| Crystal | Symmetry | Case | Functional | Remark | Sole stable charge state [e] |
|---|---|---|---|---|---|
| rock salt PbSe | Fm-3m, no. 225 | iron atom occupying a lead lattice site (FePb) | HSE06 hybrid DFT | this method missed its lab check | 0.00 |